First-principles data

## monoclinic PdAuAg(100) surface [C2, #5], 9.2 Å film
r2SCAN+SOC results
remark: doubtful
mean density of states in a window of roughly ±0.2 eV centred on E$_{F}$: 0.343 states/eV per atom

## orthorhombic MgZrRh(001) surface [Pnma, #62], 12.2 Å film
hybrid DFT (HSE06) results
mean density of states in a window of roughly ±0.2 eV centred on E$_{F}$: 0.530 states/eV per atom